DFT results

alpha-quartz SiO₂, defect pair of Mg incorporated on the Si sublattice and interstitial Cu, charge +2, spin 3/2, about C1 symmetry, nucleus: Cu with 3 O at 1.85 to 1.94 Å, part of the defect, 3.95 Å from the atom with the most spin by HSE (remark: transition-metal guests' couplings missed their lab check; the orbital term is left out, and may be large) -> anisotropic part (A∥ − A_iso)/2 of the ⁶³Cu hyperfine interaction -93.3 MHz
W on Hf's site near the interface of monoclinic HfO2(001) on amorphous SiO2, 1.1 Å into the monoclinic HfO2 from interface 2, at a site bonded to 7 O, Fermi level at the VBM of monoclinic HfO2, against bcc W and hcp Hf by HSE (remark: one site in one model; includes a wider rearrangement of the stack; a hybrid's energy for a metal is a doubtful reference; not checked against measurements) -> formation energy of the defect with charge q = -2 16.86 eV, formation energy of the defect with charge q = -3 22.61 eV
water-solvated [Y(C₆H₄O₂)(OH)(H₂O)₅] complex, dodecahedral, singlet, ligand bound by 2 phenolic O; ligand, in any protonation state: catecholate by ωB97M-V/SMD//B3LYP-D4 with no outer waters -> lowest Wiberg bond order from Y to the ligand's phenolic O 0.47, highest Wiberg bond order from Y to the ligand's phenolic O 0.50, Y-OH bond order (Wiberg) 0.54, smallest Y–O(water) Wiberg bond index (WBI) 0.19, max Wiberg BO for Y–aqua bonds 0.27
HfZrO₄ (No. 7), defect pair of F incorporated on the O sublattice and Y incorporated on the Zr sublattice, polar orthorhombic phase, Hf and Zr in alternate (001) planes, charge +1, spin 1/2, on the O site with 1 Hf and 2 Zr at a mean 2.11 Å, about C1 symmetry, nucleus: Zr with 7 O at 1.99 to 2.27 Å, 3.11 Å from the atom with the most spin by PBEsol on HSE06 geometries (remark: a lower, rearranged state exists; the isotropic part is numerically unsure by about 3 MHz; the isotropic part lacks core polarization) -> ⁹¹Zr isotropic hyperfine coupling constant 2.03 MHz
molybdenite (MoS₂) (No. 194), Pt incorporated on the Mo sublattice by HSE -> lowest charge state that is stable -1 e
cleavage of the Ga–As bond by HF in water for the Ga(OH)₂(H₂O)-AsH₂ cluster model of GaAs, plus 4 explicit H2O, etchant conc. 1 M, proceeding directly with no adduct on a path other than the lowest found by r2SCAN-D4/SMD//B3LYP-D4 (remark: this method missed its lab check; the metal has fewer neighbors than in many solids, so may react far more easily than its film; the metal may hold too few waters; ωB97M-V's barriers on metals are below measured ones) -> free energy of activation ΔG_act (25 °C, max. rise from reactants or any prior minimum) 78.7 kJ mol⁻¹
reaction AlH2(Me-amd)* → AlH(Me-amd)* + H* on Al-terminated Ni2Al3(10-11), Me-amd: N,N'-dimethylacetamidinate by rev-vdW-DF2 (remark: this method missed its lab check) -> activation energy from the adsorbed reactant 0.71 eV, ETS − E(gas-phase reactant) -2.21 eV
β-Si₃N₄(0001) passivated by 6.0 NH₂ and 6.0 NH per nm², etch step (*N)2(*NH)SiF + HF(g) → (*N)2SiF2···*NH2 (HF adding across the Si-N back bond (to *NH)), periodic surface cell, 1.50 nm² in area by transition-state theory on r2SCAN+rVV10 (remark: this method missed its lab check on barriers) -> log10 of the rate per empty site in s⁻¹ for gas-phase reactant at 1 Torr crossing the barrier at 250 °C -3.7, log10 of the rate per empty site in s⁻¹ for gas-phase reactant at 1 Torr crossing the barrier at 600 °C -1.3, log10(k/s⁻¹) from the adsorbed state at 25 °C -11.6, log10(k/s⁻¹) from the adsorbed state at 250 °C -1.3, log10(k/s⁻¹) from the adsorbed state at 600 °C 4.2
InGaZnO4 (P2/m), Ga on Zn's site next to a vacancy of In, with its cations ordered, on the In site with 6 O neighbours at a mean 2.19 Å, net spin 2 μB at charge 0 and 1 μB at charge -1 by DD-r2SCAN + one-dimensional multiphonon theory with HSE06 coupling (remark: one charge is never the lowest (negative U); the same atoms are lower as another defect; from an extrapolated curve; other routes probably dominate; such values missed their lab check badly, and real capture can be far faster) -> hole capture cross section by direct multiphonon emission at room temperature for the defect in charge state -1 2.1e-15 cm²
sapphire (Al₂O₃), defect pair of Cl incorporated on the O sublattice and F incorporated on the O sublattice, charge +1, spin 1/2, about C1 symmetry, nucleus: Al with 4 O at 1.77 to 2.01 Å and 1 Cl at 2.18 Å, 2.56 Å from the atom with the most spin by DD-PBE0 on HSE06 geometries (remark: this charge is never the stable one; the sign means little, as η is near 1) -> ²⁷Al quadrupolar coupling constant -6.46 MHz
I-doped SnO₂ (P42/mnm, 3.12% of O sites substituted, 1.7×10²¹ cm⁻³), supercell with periodic neutral dopants, lattice constants from r2SCAN for the undoped host, m site, no spin-orbit by HSE06 on r2SCAN geometries (remark: not checked against measurements; the host is distorted throughout the cell; another form is close in energy, and other methods may prefer it) -> dopant-induced energy shift of the lowest-lying state split from the valence-band edge -0.201 eV, spectral weight carried by the lowest component of the split valence band maximum 72 %, doping-induced shift of the second-lowest VBM-derived level 0.550 eV, VBM spectral weight (second split component from the bottom) 8 %
adsorbate-free β-Ga₂O₃(010), surface Ga atom (bonded to 3 O, and to Cl of the adsorbate; 0.1 Å below the adsorbate-free surface's top heavy atom; Ga-O 1.80 to 1.88 Å, Ga-adsorbate Cl 2.27 Å) beside reacted SiHCl3 (split into Cl2HSi (on Ga and O) and Cl (on Ga)), surface coverage 0.73 nm⁻² by PBEsol ΔSCF on r2SCAN+rVV10 geometries (remark: its lab check passed, but had no case like this; the surface is metastable, as it has a lower form; other products may be lower) -> binding energy offset of the gallium 2p3/2 photoemission peak from the substrate's own peak 0.96 eV
V_O near the GeO₂/Ge(001) interface, 5.1 Å into the amorphous GeO2 from interface 2, total charge 0, reaction: Ge-Ge + HF → Ge-F + H-Ge by HSE06 + transition-state theory with a kT/h prefactor (remark: one path at one site in one model; may include a change elsewhere in the stack; not checked against measurements) -> log10 of the ZPE-corrected forward rate constant in s⁻¹ at 125 °C -0.2, log10 of the ZPE-corrected forward rate constant in s⁻¹ at 400 °C 5.4, log10(k_reverse [s⁻¹]) at 125 °C, incl. ZPE -12.1, log10(k_reverse [s⁻¹]) at 400 °C, incl. ZPE -1.7
clean GaAs(110), reaction SiH3(NiPr2) → SiH3* + NiPr2* (dissociative adsorption), slab model with a 1.35 nm² lateral cell by r2SCAN+rVV10 -> d(Si–As) at the TS (bond formed) 2.53 Å, d(N–Ga) at the TS (bond formed) 2.08 Å, R(Si-N) in the transition-state geometry, bond broken 2.13 Å, lower-bound estimate of the transition structure's imaginary frequency 124 cm⁻¹
Ni substituting for Si at the tetragonal WSi₂(110)/Ti-terminated TiN(111) coincidence interface, area per solute 0.71 nm², supercell with 4:9 surface cells, rotation angle 0.2°, in-plane strains in TiN of 1.2% and 0.4% by RPBE (remark: not checked against measurements; an idealized interface, with no sites tried inside the TiN) -> lowest segregation energy, referenced to a substitutional site in bulk WSi₂ (negative values favour segregation) -0.33 eV
hydroxylated m-HfO₂(1̄11) (2.3 terminal OH and 2.3 μ-OH per nm²), band of the antisymmetric C-H stretch of CH3 bonded to C (2 modes per cell) at the reacting site after the step O-H* + Si(nPr)Cl3 → O-Si(nPr)Cl2* + HCl, computational cell 1.3 nm² in area by r2SCAN+rVV10 (remark: the product may have lower forms) -> bond length averaged over the stretching bonds 1.094 Å, Cartesian harmonic force constant k coupling the two atoms along their bond 29.6 eV/Å²
wurtzite GaN, defect pair of F incorporated on the N sublattice and In incorporated on the Ga sublattice, charge state +2, Cs symmetry by HSE06 at r2SCAN's lattice -> F–Ga separation averaged over 3 neighbours of the defect's fluorine atom (72-site supercell, single-k-point sampling) 2.200 Å
atomic H adsorbed on Al-terminated RuAl(100) precovered with 2.5 (EtCp) per nm², slab area 1.61 × 10⁻¹⁴ cm² per cell by rev-vdW-DF2 (remark: the layer rearranges into a higher form than its reference, and a lower one may exist; the search may have missed a lower arrangement of the layer) -> shortest H–Ru bond length between adsorbate and surface 1.66 Å
4H-SiC, Ru incorporated on the Si sublattice, 4H polytype, charge -1, spin 1/2, on the hexagonal site of Si, about Cs symmetry, nucleus: Ru with 4 C at 2.00 to 2.07 Å, part of the defect and with the most spin by DD-PBE0 on HSE06 geometries (remark: transition-metal guests' couplings missed their lab check; the orbital term is left out, and may be large) -> isotropic HFCC of ¹⁰¹Ru 20.4 MHz, ¹⁰¹Ru uniaxial hyperfine parameter (A∥ − A_iso)/2 -28.2 MHz
HfO₂:La,P (6.25 and 6.25 cat%, respectively) in the monoclinic P21/c phase, relaxed lattice parameters and positions (zero stress), one Hf₂₈La₂P₂O₆₄ SQS, no configurational averaging by HSE06 on r2SCAN+rVV10 geometries (remark: not checked against measurements; the polar phase is strongly distorted) -> shift of the highest occupied level from its position in the polar Pca2_1 phase, using anion alignment -0.02 eV, E_CBM − E_CBM(polar Pca21 phase), aligned at the anions -0.54 eV
ZnEt₂ on the pristine GaP(110) surface, coverage 0.80 per nm², reacted: split into ZnC2H5 (on P) and C2H5 (on Ga), 1 Zn-C bond opened by rev-vdW-DF2//r2SCAN+rVV10 (remark: the same calculation in r2SCAN+rVV10 missed its lab check; other products may be lower) -> ΔE_ads, reactive, from the gas phase (exothermic < 0) -1.55 eV
MoI adsorbed on Si-terminated Mo3Si(110) precovered with 11.8 Si per nm², 1.35 nm² cell by optB88-vdW//rev-vdW-DF2 (remark: the same calculation in rev-vdW-DF2 missed its lab check on clean surfaces; the surface itself rearranges) -> formation energy referenced to solid Mo and gas-phase HI and H₂ -1.41 eV, coverage-induced change in adsorption energy from the clean surface (positive if weaker) -0.37 eV
SiH₄* + Cl* → SiH₃* + HCl* on the Si-terminated HfSi(210) surface (b < c < a) by harmonic transition-state theory on rev-vdW-DF2 (remark: this method missed its lab check on barriers; the path's real top is probably higher; only an estimate, as no saddle converged; a reactant or product has no intact minimum) -> log10 of the site-normalized forward rate constant in s⁻¹ at unit coverages, 200 °C -6.8, log10 of the site-normalized forward rate constant in s⁻¹ at unit coverages, 300 °C -3.2, log10 of the site-normalized forward rate constant in s⁻¹ at unit coverages, 400 °C -0.7
MgZnO₂ (Pmc21) with Sn replacing 6.25% of the Mg atoms, i.e. 1.3×10²¹ Sn atoms per cm³, ordered alloy, periodic array of neutral dopants, at the undoped r2SCAN lattice, site symmetry m by r²SCAN (remark: not checked against measurements) -> average bond length around Sn 2.268 Å, shortest Sn nearest-neighbor distance 2.120 Å, longest bond length around Sn 2.702 Å, Sn off-center displacement 0.14 Å, mean bond distance between the atom to be replaced and its first neighbours in the perfect host crystal 1.964 Å
rutile GeO₂, K incorporated on the Ge sublattice by HSE (remark: a charge may not be stable) -> zero-phonon energy for electron capture at a centre of charge -2 2.01 eV, Franck–Condon relaxation energy on electron trapping by the -2 charge state 1.56 eV, mean phonon energy ħω for electron capture at q = -2 61 meV, lower bound on the Huang–Rhys factor S for electron capture in charge state -2 25.4, classical barrier for nonradiative electron capture in the -2 charge state 0.03 eV
clean C54-TiSi₂(001), surface Ti atom (bonded to 8 Si, and to N of the adsorbate; 0.1 Å above the adsorbate-free surface's top heavy atom) beside reacted HfCp(NMe2)3 (split into C6H18HfN3 (on Si and Ti) and C5H5 (on Ti)), surface coverage 0.64 nm⁻² by PBEsol ΔSCF on r2SCAN+rVV10 geometries (remark: its lab check passed, but had no case like this; the thin slab distorts; the surface is metastable, as it has a lower form; its calibration, in a metal, may not carry over; other products may be lower) -> EB(Ti 2p3/2) (EF = 0, calibrated to one experimental line) 453.92 eV
Si₃Ge in the P-4m2 structure with 0.521% substitution of Si by Bi (1.9×10²⁰ cm⁻³), ordered-alloy crystal, periodically repeated neutral dopant, C2v site next to 2 Si and 2 Ge, fixed undoped r2SCAN cell, no spin–orbit coupling by r²SCAN (remark: not checked against measurements; another form is close in energy, and other methods may prefer it) -> conduction valley energy at k = 0.33·Z (from Γ) relative to the CBM in the undoped host 0.189 eV, change on doping in the energy of the conduction valley at 0.33 of the way from Γ to Z relative to the band edge -0.016 eV
clean AlN(101̄0) surface, ordered monolayer of the carboxylic acid C13H26O2 (R-COOH → RCOO* + H*, R = dodecyl, H* on a surface anion), surface density 4.32 molecules per nm², 2 in each cell by r2SCAN+rVV10 on rev-vdW-DF2 geometries (remark: not checked against measurements) -> average reaction energy per adsorbate (uncoated surface and gas as reference, negative = favourable) -5.09 eV
MFM capacitor at V = 0 (film: Pca21 HfO₂ (111), both electrodes: Ru (0001)), 10 cation layers thick, hcp Ru strained to match the film, abrupt interfaces, single domain, polarization relative to cubic fluorite by RPBE on r2SCAN+rVV10 geometries (remark: not checked against measurements) -> through-thickness electric field in the film (positive along P, negative against it) 1.0 MV/cm
clean Rh(111), ordered monolayer of the phosphonic acid C2H7O3P (R-PO(OH)2 → RPO3H* + ½ H2, R = ethyl), surface density 4.02 molecules per nm², 1 in each cell by rev-vdW-DF2 (remark: this kind of calculation missed its lab check) -> coating thickness t (highest atom of the surface before coating to highest atom of the monolayer, H ignored) 4.5 Å
hexagonal La₂O₃, Li incorporated on the La sublattice by DD-RSH-CAM (remark: this charge state isn't settled) -> d_min(Li–O), q = -2 2.04 Å, Δr(Li) from the lattice site, q = -2 0.76 Å
a-SrTiO₃, reaction Sr-O + H2 → Sr-H + H-O of one molecule with one Sr-O bond, attack at Sr in 8-fold O coordination, breaking a typical 2.36 Å bond to O, which has 1 Ti and 3 Sr nearest neighbors and bond angles of 102°, 110° and 118° with that bond by PBE0-D3(BJ) on r2SCAN+rVV10 geometries (remark: the same calculation in r2SCAN+rVV10 missed its lab check on reaction energies; a learned potential made the glass; other bonds change too; the search is unsure in glasses with a metal; reducing the cations instead may be far more favourable; the attacked bond doesn't fully break) -> reaction energy relative to the gas-phase molecule and the pristine glass (negative = exothermic) 1.26 eV